First-principles data

Formula; System; Method; Remark; Infrared intensity (per cell, field normal to the surface) [km/mol]
hydroxyl-bearing (111) face of Y2O3 (bixbyite structure) with 3.1 OH per nm² in bridging sites; "band of the antisymmetric Si-C stretch of CH3 bonded to Si (mixed with the rock of CH3 bonded to Si; 2 modes per cell) at the reacting site after the step O-H* + SiMe3(NMe2) → O-SiMe3* + HNMe2, 1.9 nm² surface cell"; rev-vdW-DF2; "not checked against measurements; the product may have lower forms"; 0.4